Task: estimate the GGA-PBEsol result for AgAu in Pmma.
Answer: electronic DOS in a window of about ±0.2 eV centered on the Fermi energy 0.285 states/eV per atom and average electron speed at the Fermi level 10.89 10⁵ m/s

Task: estimate the WC result for Bi2MnAlO6 in P4/mmm.
Answer: computed bandgap energy 0.00 eV

Task: estimate the GW (G0W0@r2SCAN) result for Sr2PbH8 in C2/m (on the lattice of Sr2SnH8).
Answer: computed bandgap energy 2.78 eV

Task: estimate the LMBJ result for BaAlBO3F2 in No. 176 (at 8 GPa).
Answer: CBM effective mass 1.16 m0